Computed values

r2SCAN predicts that NbCoNi$_6$ (C2/m, #12) has an average Bader volume of Nb of 12.1 Å^3, an average Bader volume of Co of 10.7 Å^3 and an average Bader volume of Ni of 11.4 Å^3.